DFT results

formula & symmetry & theory & mean density of states in a window of roughly ±0.2 eV centred on EF [states/eV per atom] & spin polarization P close to the Fermi level [%] & max. atomic spin moment ms [μ_B] \\
\hline
Ba2CuMoSe6 & I4/m & DFT (PBEsol) & 0.457 & 81.60 & 1.029 \\